formula; space group; method; result
Sc₃ZrSn₂; Cmmm; r2SCAN; "reflectivity at 450 nm 43 %; reflectivity at 550 nm 47 %; reflectivity at 633 nm 52 %; reflectivity at 650 nm 52 %"
CaPd4In8; I4/mmm; r2SCAN; "dNN(Pd–In) 2.81 Å; dNN(Ca–In) 3.24 Å"
TaNbCu2Al2; Amm2; r2SCAN; "Ta 5d contribution to N(EF) in states per eV per Ta atom 0.57; Nb 4d contribution to N(EF) in states per eV per Nb atom 1.26; Cu 3d contribution to N(EF) in states per eV per Cu atom 0.15; Al 3p contribution to N(EF) in states per eV per Al atom 0.15"
ScMnRhPd; F4̄3m; r2SCAN; net spin moment 1.15 μ_B/atom